Computed values

Formula & Space group & expt. & Method & Theoretical E$_{gap}$ [eV] \\
\hline
Ti5Te4 & I4/m & - & DFT-HSE06 & 0.08 \\
Ag$_2$S & P2$_1$2$_1$2$_1$, orthorhombic & Ag2S (P21/c): band gap = 1.1 eV (approximate) & DFT-r2SCAN & 0.00 \\
Sr3AuIn3Ge2 & P-62m & - & DFT-HSE06 & 0.00 \\
Ca$_2$HgAs$_2$ & Cmc2$_1$, orthorhombic & - & DFT-HSE06 & 0.93 \\